{"compound": "BaMgAg2In", "space_group": "No. 119", "system": "(100) facet, 6.8 Å thick film", "method": "r2SCAN+SOC", "remark": "doubtful: it includes the strain energy of another functional's geometry", "E_surf [J/m^2]": 0.7}
{"compound": "Zn3S2Se", "space_group": "No. 36", "system": "(110) facet, 11.3 Å thick film", "method": "Stillinger-Weber (force field)", "E_surf [J/m^2]": 1.1}
{"compound": "Ag2Bi2O2SSe", "space_group": "No. 99", "system": "substitutional Pb on the Bi site (site 2 of 2), 1-in-8 replacement", "method": "rVV10", "energy of substitution [eV]": 0.3}
{"compound": "FePt4Pd4", "space_group": "No. 139", "system": "(110) facet, 5.8 Å thick film", "method": "PBEsol+DMFT", "maximum PM-phase persistent d-shell moment [μ_B]": 2.987, "largest instantaneous d-shell magnetic moment [μ_B]": 3.111}
{"compound": "VPd", "system": "(001)-oriented film, ca. 12 Å thick, outermost palladium exchanged for cobalt", "method": "LDA", "work function Φ [eV]": 4.9}
{"compound": "Fr2HgF2Cl2", "space_group": "I4/mmm", "system": "(001) surface, 8.0 Å film", "method": "optPBE-vdW", "ionization potential [eV]": 5.6}
{"compound": "CsTlF2", "space_group": "No. 12", "system": "(010) facet, 8.3 Å thick film", "method": "HSE06", "EA [eV]": 1.0}
{"compound": "2H-copper aluminum oxide", "system": "substitutional Mn on the Al site, 1-in-8 replacement", "method": "HSE06", "remark": "doubtful: the cell's symmetry or starting geometry may have kept it from a lower structure", "calculated E_LUMO − E_HOMO [eV]": 0.000}
{"compound": "Pt2AuZn7", "space_group": "No. 156", "system": "(11-20) facet, 6.4 Å thick film", "method": "vdW-DF3-opt1", "remark": "doubtful: it includes the strain energy of another functional's geometry", "E_surf [J/m^2]": 1.1}
{"compound": "YSiTe3", "space_group": "P-31m", "system": "sheet, 3 layers", "method": "optB88-vdW", "EA [eV]": 4.8}
{"compound": "Pt6AgIn", "space_group": "No. 123", "method": "mBEEF", "electronic density of states near the Fermi level (within about 0.4 eV) [states/eV per atom]": 0.795}
{"compound": "two-layer pseudowollastonite (calcium metasilicate)", "system": "substitutional Na on the Ca site (site 1 of 2), 1-in-6 replacement", "method": "r²SCAN", "M_tot per cell [μ_B]": 1, "largest atomic spin magnetic moment [μ_B]": 0.093}